Computed values

an isolated pair of neutral Tl and Pb atoms, lowest electronic state found, relative to the separate atoms by scalar-relativistic Hartree-Fock (remark: not checked against measurements; lacks spin-orbit coupling, which matters here) -> interaction energy (1.2 Å apart) 184.5 eV, interaction energy (1.3 Å apart) 121.3 eV, interaction energy (1.4 Å apart) 79.62 eV, interaction energy (1.5 Å apart) 52.60 eV, interaction energy (1.6 Å apart) 34.94 eV, interaction energy (1.8 Å apart) 15.62 eV
Cu2O(100) with 5.6 bridging OH per nm² (a model of copper's native oxide), bis(2,4-dimethylpentadienyl)ruthenium adsorbed, 1.43 nm² cell by HSE06-D3(BJ)//r2SCAN+rVV10 (remark: not checked against measurements) -> molecular adsorption energy (negative if bound) -1.12 eV
wz-AlN with a cation-site Sc concentration of 50%, (0001) film at +2% biaxial strain, one quasi-random Al24Sc24N48 cell, uniform polarization reversal through the layered hexagonal structure by r2SCAN+rVV10 (remark: not checked against measurements) -> switching barrier 14.2 meV per formula unit, energy of the reversed state relative to the start, with the dopants left in place 0.5 meV per formula unit
Si(100)-(2×1):H with one H bonded to each Si of every dimer, band of the antisymmetric C-H stretch of CH3 bonded to N (the higher in wavenumber of 2 such; one mode per cell) at the reacting site after the step Si-H* + Hf(NEtMe)4 → Si-Hf(NEtMe)3* + HNEtMe, 1.2 nm² cell by rev-vdW-DF2 (remark: the product may have lower forms) -> mean length of the stretching bonds 1.102 Å
gas-phase ion-pair formation e⁻ + Hnacnac → nacnac⁺ (rearranged) + H⁻ + e⁻, parent molecule: N,N'-dimethyl-2,4-pentanediimine (enamine), nacnac: the neutral radical of the N,N'-dimethyl-2,4-pentanediiminato ligand by ωB97M-V//ωB97X-D3(BJ) (remark: not checked against measurements) -> thermochemical threshold energy at 0 K 7.50 eV
initially clean Cu(100) after adsorption of 3.9 H atoms per nm², removal of one surface atom as CuH(g), 1.01 nm² cell by RPBE//r2SCAN+rVV10 (remark: not checked against measurements; an upper bound) -> removal energy (at the easiest site found, with any ligands taken from the surface) 2.71 eV
clean α-Al2O3(0001) surface, ligand transfer O* + Hacac → O-H* + acac*, which hands acac to a top Al atom (originally bonded to 3 O), 1.37 nm² cell by ωB97M-V//r2SCAN+rVV10 (remark: not checked against measurements) -> adsorption energy before reaction (negative if bound) -2.16 eV, reaction energy (from the separated reactants to the product) -3.15 eV
TaN in Fm-3m, in shear on (111) along [11-2], other stresses relaxed by RPBE (remark: the same calculation in r2SCAN missed its lab check; in r2SCAN the structure is unstable, or nearly so, even before it's strained; earlier instabilities weren't tested) -> ideal shear strength (first peak of the true stress) 8.51 GPa
Li atom inserted into amorphous TiO2, charge +1, mean over cells' lowest sites by r2SCAN (remark: a learned potential made the glass) -> Bader charge of Li 0.92 e, net spin moment 0 μB
amorphous Ga-Zn oxide (Ga:Zn = 2:1), Ga atom (with a share of the trapped electrons; neighbours O at 1.84, 1.89 and 2.01 Å; nearest metal Ga at 2.42 Å; 2.49 Å from the defect) at an O vacancy holding one H (charge -1; as H on metal; the missing O was bonded to 3 Ga; nearest metals Ga at 1.8 Å, Ga at 2.4 Å, Ga at 2.5 Å, Ga at 2.6 Å and Zn at 3.0 Å) by r2SCAN (remark: a learned potential made the glass; metals trap two of the electrons, and in HSE06 such forms are almost never as stable as charge +1) -> gain of s electrons in the atom's sphere (relative to the same atom without the defect) 0.11
In-Ga-Zn oxide (amorphous, 1:3:2 metal atomic ratio), O atom (bonded to 1 In, 2 Ga and 1 Zn at 1.88 to 2.19 Å), defect-free, quenched sample 3 by HSE06 on r2SCAN geometries (remark: such values missed their lab check; a learned potential made the glass) -> quadrupole coupling C_Q of ¹⁷O -2.34 MHz
hexagonal lanthanum oxide, complex formed by a N dopant on an O site and a vacancy on the La sublattice (N_O–V_La), charge +1, spin 1/2, on the O site with 4 La at a mean 2.39 Å, about C1 symmetry, nucleus: La with 6 O at 2.34 to 2.56 Å and 1 N at 3.26 Å, 3.26 Å from the atom with the most spin by DD-PBE0 on HSE06 geometries (remark: the isotropic part lacks core polarization) -> isotropic ¹³⁹La hyperfine coupling a -3.24 MHz, axial ¹³⁹La hyperfine coupling b (A∥ = a + 2b) 0.91 MHz
B/Ta co-substituted anatase TiO2 with 1 B and 1 Ta on the Ti sublattice per 8 f.u., lowest arrangement found, stress-free, space group P1 by r2SCAN+rVV10 (remark: not checked against measurements) -> share of O in the valence band edge 0.97, share of Ti in the conduction band edge 0.93
t-phase Hf0.5Zr0.5O2 (P42/nmc) with 6.25% Ga (cation-site basis) and 1.56% compensating O vacancies (O-site basis), clamped to the polar phase's (001) plane at -2% biaxial strain, in its own lowest orientation, one quasi-random Hf15Zr15Ga2O63 cell by r2SCAN+rVV10 (remark: the tetragonal cell is distorted, and is tetragonal only on average) -> effective coordination number of Ga 4.0, mean bond length of Ga 1.868 Å, effective coordination number of Hf 6.4, mean bond length of Hf 2.116 Å, effective coordination number of Zr 6.4, mean bond length of Zr 2.134 Å
monoanion [BiCl4(H2O)2]⁻ in water solution, octahedral, singlet by B3LYP-D4/C-PCM with 12 explicit outer waters -> mean bond length from Bi to Cl 2.751 Å, mean bond length from Bi to water 2.491 Å, number of hydrogen bonds donated to the outer waters 4, number of hydrogen bonds accepted from the outer waters 10
the gas-phase dissociative electron attachment e⁻ + acnac → CH3C(O)CHC(CH3)NCH2 + H⁻, parent molecule: the neutral radical of the 4-methylamino-3-penten-2-onato ligand by PBE0-D3(BJ)//ωB97X-D3(BJ) (remark: not checked against measurements) -> thermochemical threshold energy at 0 K 1.44 eV
non-crystalline In-Zn oxide of metal composition In:Zn = 1:3, Zn atom (bonded to 4 O at 1.94 to 2.03 Å) (the lower in coupling of 2 such), defect-free, quenched sample 1 by HSE06 on r2SCAN geometries (remark: such values missed their lab check; a learned potential made the glass) -> quadrupole coupling C_Q of ⁶⁷Zn -16.2 MHz
polar orthorhombic HfO2 (space group Pca2₁), (101) film at -2% biaxial strain, single domain, axis 1 the long one and 3 along the polarization as counted from fluorite by LDA (remark: not checked against measurements) -> piezoelectric constant d33,f of a clamped film (along its normal) -4.19 pm/V
SiO2/Si(001) (model 2), Si atom (bonded to 1 O at 1.65 Å and 3 Si at 2.31 to 2.38 Å; 1.7 Å from the defect's centre; 1.2 Å into the Si from the interface) at an O vacancy with added H (charge -1; 1.1 Å into the Si from the interface) in a stack by PBEsol ΔSCF on HSE06 geometries (remark: atoms' shifts narrowly missed their lab check; one small model of the interface; the passivant doesn't stay bonded at the defect; the frozen core made Si's shifts 12% too large in test molecules) -> core-level Si 2p binding-energy shift (relative to the mean line inside the Si without the defect) 0.43 eV, initial-state part of the Si 2p shift (relative to the mean line inside the Si without the defect) 0.08 eV, final-state (screening) part of the Si 2p shift (relative to the mean line inside the Si without the defect) 0.35 eV
one Nb atom on free-standing pristine monolayer 1T-PtSe2 by RPBE on r2SCAN+rVV10 geometries (remark: the same calculation in r2SCAN+rVV10 missed its lab check) -> binding energy (at its deepest site, against the free atom, positive if bound) 5.50 eV
amorphous Si3N4 surface with 4.3 NH2 nm⁻² and 4.3 NH nm⁻², reaction N-H* + Hf(MeCp)2Me(OMe) → N-Hf(MeCp)2Me* + MeOH (Hf(MeCp)2Me(OMe) = methoxo(methyl)bis(methylcyclopentadienyl)hafnium), 1.16 nm² cell by rev-vdW-DF2//r2SCAN+rVV10 (remark: not checked against measurements; its edge-sharing tetrahedra may be unusually reactive; one patch of a glass that a learned potential made; the slab has a lower form) -> reaction energy (from the separated reactants to the adsorbed products) -0.27 eV, reaction energy (from the separated reactants to the separated products) -0.03 eV, desorption energy of the gaseous product 0.24 eV
t-phase HfO2 (P42/nmc) with 6.25% Er (cation-site basis) and 1.56% compensating O vacancies (O-site basis), clamped to the polar phase's (111) plane at -2% biaxial strain, in its own lowest orientation, one quasi-random Hf30Er2O63 cell by r2SCAN+rVV10 (remark: the tetragonal cell is distorted, and is tetragonal only on average) -> mean Bader charge of Er 2.23 e, mean Bader charge of Hf 2.73 e, mean Bader charge of O -1.37 e
aqueous half-reaction [Mn(NH3)2(H2O)4]³⁺ + e⁻ ⇌ [Mn(NH3)2(H2O)4]²⁺ by ωB97M-V/SMD//B3LYP-D4 with no outer waters and a literature proton hydration energy (remark: this method missed its lab check; the method's mean absolute error on like measurements is 0.49 V) -> standard reduction potential vs SHE 1.93 V
freestanding TiO2 thin film with (001) surfaces and 3 cation layers derived from the orthorhombic α-PbO2-type structure (Pbcn), indexed on a 4.5 × 5.5 × 4.9 Å cell, bare by r2SCAN+rVV10 (remark: not checked against measurements; these methods wrongly put other TiO2 phases below rutile) -> energy relative to the bulk rutile (P42/mnm) phase 837.4 meV per cation, energy of the crystal that it was cut from relative to the bulk rutile (P42/mnm) phase -26.6 meV per cation
non-crystalline In-Ga oxide of metal composition In:Ga = 2:1, O atom (bonded to 2 In and 1 Ga at 1.81 to 2.18 Å), defect-free, quenched sample 1 by r2SCAN with semicore states (remark: such values missed their lab check; a learned potential made the glass) -> quadrupole coupling C_Q of ¹⁷O 4.97 MHz
Al-terminated Al3Ta(110) with an adlayer of (CH3)3CN, 1.86 nm² cell by r2SCAN+rVV10//rev-vdW-DF2 (remark: not checked against measurements; the surface itself rearranges; at best metastable in rev-vdW-DF2; may be far too high, as forms that rebuild the surface were set aside) -> mean formation energy per adsorbate (5.4 per nm², against CH4(g), NH3(g) and H2(g)) 4.36 eV
Si vacancy near the interface of pseudomorphic Si0.75Ge0.25 on Si(001), 3.4 Å into the Si0.75Ge0.25 from interface 1, at a site bonded to 4 Si by HISS (remark: one site in one model; one charge is only metastable; the same calculation in HSE06 missed its lab check) -> transition level above valence band of Si0.75Ge0.25 (+2/+1) -0.17 eV
[Fe(C3H4N2)(OH)(H2O)4]+ in water, octahedral, quintet, ligand bound by 1 ring N, protonated at ring N; ligand, in any protonation state: imidazole by ωB97M-V/SMD//B3LYP-D4 with no outer waters -> intrinsic atomic orbital charge on Fe 1.39 e, intrinsic atomic orbital charge on the imidazole ligand 0.12 e, mean intrinsic atomic orbital charge per water ligand 0.06 e, intrinsic atomic orbital charge on the hydroxide ligand -0.75 e, intrinsic atomic orbital charge on the most positive H 0.432 e, spin population on Fe 3.76
arsenic-doped silicon (Fd-3m) with a substitutional dopant concentration of 7.7×10²⁰ cm⁻³ (1.56 at.%), periodic array of neutral dopants, at the undoped r2SCAN lattice, no spin-orbit coupling by HSE06 on r2SCAN geometries (remark: not checked against measurements) -> Fermi level above the conduction band edge 0.230 eV
reaction Ru(EtCp)2* → Ru(cyclo[C(CHCH3)CHCHCHCH])(EtCp)* + H* on Al-terminated RuAl(100) by r2SCAN+rVV10//rev-vdW-DF2 (remark: this method puts whole depositions too far uphill; a bond is so stretched that an adsorbate may be little more than its pieces) -> reaction energy (each species adsorbed separately) -0.60 eV
cobalt aluminide (CoAl) in Pm-3m, isolated 1.2 nm thick (110) slab, 6 atomic layers, with 8.9 H atoms/nm² adsorbed in an ordered layer on the top face by PBEsol (remark: this method missed its lab check on elements' work functions) -> work function (mean of the top and bottom faces) 4.81 eV
thallium-doped SiGe (F-43m) with a dopant concentration of 7.3×10²⁰ atoms/cm³ (3.12% of the silicon replaced), ordered alloy, periodic array of neutral dopants, at the undoped r2SCAN lattice, no spin-orbit coupling by TASK on r2SCAN geometries (remark: not checked against measurements) -> band velocity relative to the undoped band's (corrected for the array's band folding, at the Fermi surface) 0.96, spectral weight kept by the unfolded band (at the Fermi surface) 71 %, share of the band on Tl (at the Fermi surface) 8.5 %, share of the band on the replaced atom before doping (at the Fermi surface) 1.2 %